Calculations on amorphous Si22.9Zr6.2Al5.1O65.8 with r2SCAN+rVV10 (remark: a learned potential made the glass) yield an electronic dielectric constant of 2.52 and a static dielectric constant of 5.99.